First-principles data

- amorphous oxide of Ga and Zn in the atomic ratio 1:1, Ga atom (neighbours O at 1.83, 1.88, 1.94 and 2.08 Å; nearest metal Ga at 2.72 Å; 1.84 Å from the defect) at an O vacancy (charge +1; the missing O was bonded to 2 Ga and 1 Zn; nearest metals Ga at 1.6 Å, Ga at 1.8 Å, Zn at 2.5 Å, Ga at 3.0 Å and Zn at 3.3 Å): HSE06 on r2SCAN geometries (remark: not checked against measurements; a learned potential made the glass; this method's Ga and In couplings were 30 to 70% too small in two measured radicals; the isotropic part lacks core polarization; this form is never the stable one in HSE06) A_iso(⁶⁹Ga) 398 MHz, smallest-magnitude principal component of the ⁶⁹Ga HFC tensor 359 MHz, principal ⁶⁹Ga HFCC (middle in magnitude) 364 MHz, principal ⁶⁹Ga hyperfine coupling constant of largest magnitude 472 MHz
- amorphous InGaZnO4 of low density (4.75 g/cm³), Ga atom (neighbours O at 1.82, 1.86, 1.87 and 1.87 Å; nearest metal Ga at 2.85 Å; 4.71 Å from the defect) at an O vacancy (charge +1; the missing O was bonded to 1 In, 1 Ga and 1 Zn; nearest metals Zn at 1.9 Å, In at 2.1 Å, Ga at 2.1 Å, Ga at 3.1 Å and Zn at 3.7 Å): r2SCAN (remark: not checked against measurements; a learned potential made the glass; this method's Ga and In couplings were 30 to 70% too small in two measured radicals; the isotropic part lacks core polarization; this form is never the stable one in HSE06) A_iso(⁶⁹Ga) 46.3 MHz, smallest-magnitude principal component of the ⁶⁹Ga HFC tensor 42.9 MHz, principal ⁶⁹Ga HFCC (middle in magnitude) 43.3 MHz, principal ⁶⁹Ga hyperfine coupling constant of largest magnitude 52.8 MHz